Computed values

We ran DFT-r2SCAN on the Sc-Sn compound Sc<sub>2</sub>Sn<sub>3</sub> in #43 and found that its hyperbolic bandwidth is 0.00 eV and its mean ε2 over 800–2500 nm (interband only, no Drude term) is 55.
When the lanthanum palladium germanide La<sub>3</sub>Pd<sub>3</sub>Ge in #44 is calculated with DFT-r2SCAN, the hyperbolic bandwidth is 0.00 eV and the mean ε2 over 800–2500 nm (interband only, no Drude term) is 39.
When TaNbAu2 in Pmma is calculated with DFT-r2SCAN, the hyperbolic bandwidth is 0.00 eV and the mean ε2 over 800–2500 nm (interband only, no Drude term) is 30.
When Ca2Pt3Ge4 in Cmce is calculated with DFT-r2SCAN, the hyperbolic bandwidth is 0.00 eV and the mean ε2 over 800–2500 nm (interband only, no Drude term) is 45.